compound  system  method  remark  largest angle subtended at Ru by F and N [degrees]
gaseous RuF3(NH2)  name: amidotrifluororuthenium  ωB97X-D3(BJ)  a ground state's spin is unsure  180